Calculated properties

Q: What does DFT (r2SCAN) give for Mg3CoGe2O8 in P21/c?
A: The maximum spin magnetic moment on a single atom is 2.690 μ_B.

Q: What does PBE+U give for Eu3B2Se6 in C2/c?
A: The maximum spin magnetic moment on a single atom is 6.740 μ_B.

Q: What does DFT (PBE) give for CrFeAl12 in Amm2?
A: The maximum spin magnetic moment on a single atom is 0.000 μ_B.

In experiments on Na2CoGeO4 (phase not stated), the ordered moment is 3 μB (for Co, 1.2 K).
Q: What does hybrid DFT (HSE06) give for Na2CoGeO4 in Pmn21 (spins ferromagnetic)?
A: The maximum spin magnetic moment on a single atom is 2.673 μ_B.